First-principles data

SrCaCu2P2 [P-3m1], (11-20) surface, 8.0 Å film / HISS / calculated smallest direct gap: 1.602 eV
beta-wolfram, Pt_W center (12-fold site), 1 out of 32 / HSE06 / substitution energy: -0.49 eV